DD-RSH-CAM gives a Bi(Cd) center in cubic CdS (No. 216) a shortest Bi–S separation, defect charge +2 of 2.58 Å, a displacement of Bi from the lattice site in charge state +2 of 0.04 Å, a shortest Bi–S separation, defect charge +1 of 2.65 Å and a displacement of Bi from the lattice site in charge state +1 of 0.10 Å.